monoclinic La2NbReN6 [Pc, monoclinic] by r2SCAN+rVV10 → E_form -1.2 eV atom⁻¹
NaPt2S3 [R-3m] by r2SCAN+rVV10 → E_form -0.7 eV atom⁻¹
BaMnFeAs2 [I-4m2] by r2SCAN meta-GGA → E_form -0.8 eV atom⁻¹
Ni20AlB14 [Fm-3m] by r2SCAN meta-GGA → E_form -0.3 eV atom⁻¹
orthorhombic CsCuTe4 [Cmcm, orthorhombic] by DFT (PBE) → E_form -0.3 eV atom⁻¹
RbNaAu5 [R-3m] by r2SCAN meta-GGA → E_form -0.2 eV atom⁻¹
tetragonal SrZnSb2 [I4/mmm, tetragonal] by r2SCAN meta-GGA → E_form -0.7 eV atom⁻¹
MnHfTe3 [R-3] by r2SCAN+rVV10 → E_form -0.7 eV atom⁻¹
rhombohedral K2CaMnCl6 [R-3, rhombohedral] by r2SCAN+U → E_form -2.2 eV atom⁻¹
LiRe2N4 [Pnnm] by r2SCAN meta-GGA → E_form -0.2 eV atom⁻¹
rhombohedral NaHfPS [R3m, rhombohedral] by HSE06 hybrid DFT → E_form -1.3 eV atom⁻¹
tetragonal KN3 [I4/mcm, tetragonal] by HSE06 hybrid DFT → E_form -0.1 eV atom⁻¹ [experiment: formation enthalpy -0.33 kcal/mol, or -0.00358 eV/atom]